Computed values

r2SCAN+rVV10 run on Cl-covered GaN(10-10) at a coverage of 12.2 Cl atoms/nm², starting from the clean surface, 0.99 nm² supercell (remark: a rebuilt layer, which a real surface needn't reach; from a provisional projection) finished: average ICOHP of the Cl-Ga bonds for added Cl coordinated to 2 Ga = -4.76 eV, mean ICOBI per Cl–Ga bond, added Cl with 2 Ga neighbours = 0.58